Calculated properties

Compound	System	Method	Remark	NQCC C_Q for ¹⁷O [MHz]	EFG tensor asymmetry
a-InGaZnO4 (cooling rate 270 K/ps)	O atom (bonded to 2 Ga and 2 Zn at 1.94 to 2.08 Å), melt-quench model no. 7, without defects	DFT (r2SCAN)	such values missed their lab check; a learned potential made the glass	2.78	0.44